Computed values

La3SbO3 [C2/m] by r²SCAN → pressure coefficient of the band gap dE_g/dP 5.3 meV/GPa, theoretical volume deformation potential of the band gap aV -0.45 eV, theoretical volume deformation potential of the minimum direct band gap -0.85 eV, incompressibility K 84.8 GPa
orthorhombic La5PtAu2 intermetallic [Pbam, #55] by r²SCAN → 5d-projected electron count per La site in the occupied bands 2.2, lanthanum 5d band centre (filled states only, Fermi level at zero) -1.78 eV, 4f-projected electron count per La site in the occupied bands 0.2, lanthanum 4f band centre (filled states only, Fermi level at zero) -1.91 eV, 5d-projected electron count per Pt site in the occupied bands 8.7, platinum 5d band centre (filled states only, Fermi level at zero) -4.05 eV
monoclinic CaGa2Cl8 (calcium gallium chloride) [C2/m, #12] by HSE06 → theoretical direct band gap 5.63 eV, theoretical band gap with SOC 5.61 eV
monoclinic Ba2CuGa intermetallic [P21/m, #11] by r²SCAN → ε2 at 3 eV excluding the intraband (Drude) term 8.7, ε2 at 5 eV excluding the intraband (Drude) term 3.2
tetragonal CaCuAl3 intermetallic [I4mm, #107] by r²SCAN → principal component of the electric field gradient at the calcium site 1.55 ×10²¹ V/m², electric field gradient asymmetry η at the calcium nucleus 0.00, modulus of the calcium nuclear quadrupole coupling e²Qq/h 1.53 MHz, maximum calcium nuclear quadrupole resonance (NQR) frequency 0.327 MHz, principal component of the electric field gradient at the copper site -1.10 ×10²¹ V/m², electric field gradient asymmetry η at the copper nucleus 0.00
triclinic C16H15BrN2O [P-1, #2] by r2SCAN+rVV10 shifted to the HSE06 gap → 589 nm refractive index along an indicatrix axis inclined at 31° to b 1.66, refractive index n at 35° from [100] (λ = 589 nm) 1.82, refractive index n for 589 nm light polarised at 46° to the c axis 2.00
orthorhombic Ti5Ir6Al intermetallic [Immm, #71] by r²SCAN → volume 14.6 Å³ per atom
trigonal ZnGaAlF6 (zinc gallium aluminum fluoride) [P312, #149] by r²SCAN → me* (DOS) 0.62 m_0, effective density of states at the conduction band edge at 300 K 1.2e+19 per cm³, ΔE to next CB 1.58 eV, hole mass 1.7 m_0, density of states effective mass of holes 2.6 m_0, Nv at 300 K 1e+20 per cm³
tetragonal K4TiS4 (potassium titanium sulfide) [P42/nmc, #137] by r2SCAN+rVV10 → ab-plane hole mass 4.0 m_0, c-axis hole effective mass 9.0 m_0
monoclinic ZrTi2Te4 (zirconium titanium telluride) [C2/m, #12] by HSE06 → maximum absolute local magnetic moment on Ti (atomic-sphere integration) 0.88 Bohr magnetons, maximum absolute local magnetic moment on Zr (atomic-sphere integration) 0.33 Bohr magnetons
rhombohedral Y3Ni8Rh intermetallic [R-3m, #166] by r²SCAN → magnetic moment at the Rh site 0.08 Bohr magnetons
monoclinic K2SrSn4 intermetallic [C2/c, #15] by r²SCAN → modulus of the strontium nuclear quadrupole coupling e²Qq/h 7.41 MHz, maximum strontium nuclear quadrupole resonance (NQR) frequency 1.20 MHz
monoclinic La6CoAu2 intermetallic [P21/c, #14] by r²SCAN → 5d-projected electron count per Au site in the occupied bands 9.5, gold 5d band centre (filled states only, Fermi level at zero) -5.02 eV
orthorhombic SrY2AgAu2In3 [Amm2, #38] by r²SCAN → bulk modulus 72 GPa
CuMgScTe3 [P21/m] by r2SCAN+SOC → energy separation of the spin-split valence bands 0.00 meV, coefficient α of the SOC-induced valence-band spin splitting 0.00 eV Å, spin-orbit-induced spin splitting in the conduction band 0.00 meV, CB spin-splitting coefficient α 0.00 eV Å
tetragonal Sc2TiSnC (scandium titanium tin carbide) [P4/mmm, #123] by r²SCAN → position of the reflectivity dip 480 nm, reflectivity at the dip wavelength 44 %
monoclinic Cr(SO4)2 [C2/m, #12] by r²SCAN → Curie temperature TC 117 K, mean-field ordering temperature 342 K, TCW 342 K, spin-wave bandwidth 177 meV
monoclinic CaLaY2Te4 (calcium lanthanum yttrium telluride) [P2/m, #10] by r2SCAN+rVV10 → volume 30.7 Å³ per atom
Zr5Sn3P [P63/mcm] by r²SCAN → lightness in the CIE L*a*b* color space 76, CIELAB a* 0.00, colour coordinate b* 5, CIELAB chroma 5
YScCu2Ge2 [P-3m1] by r²SCAN → electronic density of states at the Fermi level N(EF) 0.29 per eV per atom
TmCu2Si2 [I4/mmm] by r²SCAN → mean Bader basin volume V_Bader of Tm 14.9 Å³, mean Bader basin volume V_Bader of Cu 13.7 Å³, mean Bader basin volume V_Bader of Si 16.9 Å³
LiPtIO6 [P-31c] by r²SCAN → effective mass of conduction electrons within the a–b plane 1.8 m_0, me*[001] 2.2 m_0
Ta4GeB2As [P-6m2] by r²SCAN → elastic modulus c11 293 GPa, elastic modulus c12 156 GPa, elastic modulus c13 158 GPa, elastic modulus c33 346 GPa, elastic modulus c44 190 GPa
Ba4Mg3Ga [P4/mmm] by r²SCAN → spectral width of the indefinite-permittivity range 0.00 eV, avg. Im ε_inter for λ from 800 to 2500 nm 27
tetragonal Rh2ZnB2 (rhodium zinc boride) [I4/mmm, #139] by r²SCAN → closest B–B contact distance 2.07 angstrom, minimum rhodium–boron bond distance d_min 2.13 angstrom, minimum rhodium–zinc bond distance d_min 2.62 angstrom
Ba3HfIr2O9 [P63/mmc] by r²SCAN → electronic density of states at the Fermi level N(EF) 0.052 per eV per atom
trigonal ordered Mg0.8Cd0.2Se [P3m1, #156] by r2SCAN+rVV10 → K/G 3.18, longitudinal elastic wave velocity (vl) 4.38 km/s, shear wave velocity 2.06 km/s, average sound speed v_avg 2.32 km/s, Debye temperature 232 K, minimum phonon thermal conductivity 0.53 W/(m K)
PtCu5Au4 [P4/mmm] by r²SCAN → volume 14.3 Å³ per atom
tetragonal Sr2Au3ZnAl4 intermetallic [P-4m2, #115] by r²SCAN → maximum ρλ over the transport axes 26.9 ×10⁻¹⁶ Ω m²
Sr3Ag2Fe2O5Se2 [I4/mmm] by HSE06 → theoretical VBM–CBM gap 2.19 eV
monoclinic RhNbO4 (rhodium niobium oxide) [C2/m, #12] by r²SCAN → Eg (r2SCAN, no SOC) 1.14 eV
rhombohedral PtAuZn6 intermetallic [R-3m, #166] by r²SCAN → ε2 at 0.5 eV excluding the intraband (Drude) term 28, ε2 at 0.75 eV excluding the intraband (Drude) term 22, ε2 at 1 eV excluding the intraband (Drude) term 9.2, ε2 at 1.25 eV excluding the intraband (Drude) term 8.6, ε2 at 1.5 eV excluding the intraband (Drude) term 12, ε2 at 2 eV excluding the intraband (Drude) term 18